DFT results

We ran DFT (r2SCAN) on STeZn<sub>2</sub> (P3m1) (ε_[11-20] = +3%, uniaxial) and found that its calculated smallest direct gap is 0.793 eV. When Mg<sub>5</sub>Si (P-62m) is calculated with MS0, the calculated energy gap is 0.0 eV. We ran DFT-PBEsol on Mg3BN3 (P4/mmm) and found that its second-order elastic constant C<sub>33</sub> is 266.0 GPa, its second-order elastic constant C<sub>44</sub> is 21.24 GPa, its VRH Poisson's ratio is 0.312, its isotropic aggregate V<sub>P</sub> is 8.178 km/s, its polycrystalline transverse sound velocity is 4.274 km/s and its Debye temperature from elastic wave velocities is 646.7 K. We ran TPSS on CGe<sub>2</sub>Si (P-4m2) (at 6 GPa) and found that its near-Fermi-level density of states (DOS, window half-width ≈ 0.2 eV) is 0.060 states/eV per atom. We ran DFT (r2SCAN) on Al<sub>2</sub>InN<sub>5</sub>Sc<sub>2</sub> (R-3m) and found that its reciprocal of the direction-averaged inverse hole effective mass is 0.630 m₀. When Li2LaRhO4 (P2/m) is calculated with hybrid DFT (HSE06), the calculated energy gap is 2.9 eV. When Al<sub>2</sub>AsP (P3m1) (under biaxial strain of +2.4% in the (0001) plane, other dimensions fixed) is calculated with DFT (r2SCAN), the average nearest-neighbor distance ⟨d<sub>NN</sub>⟩ is 2.427 Å, the minimum first-shell distance around P is 2.398 Å and the longest P–neighbour distance in the first coordination sphere is 2.440 Å. We ran DFT-PBEsol on Cu<sub>3</sub>ScY<sub>2</sub> (P4/mmm) and found that its resistivity–mean free path product in the basal plane is 10.45 10⁻¹⁶ Ω m², its ρλ along the c-axis is 13.73 10⁻¹⁶ Ω m², its VRH Poisson's ratio is 0.296, its isotropic aggregate V<sub>P</sub> is 4.736 km/s, its polycrystalline transverse sound velocity is 2.547 km/s and its Debye temperature from elastic wave velocities is 318.2 K.